- gaseous Ag(PH3)⁺, singlet, cation of: (phosphine)silver: ωB97X-D3(BJ) distance between the silver and phosphorus atoms 2.397 angstrom